| compound | symmetry | method | calculated Eg^dir [eV] | calculated band-gap energy (incl. SOC) [eV] |
|---|---|---|---|---|
| C₆H₅AlO₆P₂ | P2₁/c, monoclinic | DFT-HSE06 | 4.98 | 4.98 |